Calculated properties

Q: What does r2SCAN meta-GGA give for Sc2RhZn (Fm-3m)?
A: The length of lattice vector a is 6.536 angstrom, the theoretical density is 6.142 g/cc, the nearest-neighbor distance averaged over all atoms is 2.830 angstrom and the min. internuclear distance is 2.830 angstrom.

Task: estimate the PBEsol+DMFT result for intermetallic Y2Fe3Al (R-3m, no. 166).
Answer: maximum long-time d-shell magnetic moment in the paramagnetic phase 1.216 μ_B and maximum equal-time d-shell moment 2.105 μ_B